The reaction F* + MoOCl4 → Cl* + MoOFCl3 on amorphous Al2O3 with 7.2 F per nm² (1.11 nm² cell) was studied in r2SCAN+rVV10 (remark: one patch of a glass that a learned potential made; the slab has a lower form), where its dTS(Mo–F) of the bond formed in the reaction equals 2.07 Å, its dTS(Cl–Al) of the bond formed in the reaction equals 2.21 Å, its dTS(Mo–Cl) of the bond cleaved in the reaction equals 3.27 Å, its dTS(F–Al) of the bond cleaved in the reaction equals 1.85 Å, its lower bound on the magnitude of the imaginary vibrational frequency at the transition state equals 78 1/cm and its ZPE(TS) − ZPE(separated reactants) equals 0.03 eV.
Within r2SCAN+rVV10, the etch step *MoF2 + *F → MoF3(g) (the Mo is an adatom, and takes F from the terrace) on Mo(110) at a terrace loading of 3.6 F/nm² (1.12 nm^2 surface supercell) is found to have a Mo-F separation at the saddle point (bond formed in the reaction) of 2.22 Å, a Mo-F distance at the transition state, a bond that the reaction breaks, shorter of two of 2.66 Å, a Mo–F distance at the saddle point, longer of two bonds broken by the reaction of 3.46 Å and a lower bound on ν‡, the imaginary frequency at the saddle point of 112 1/cm.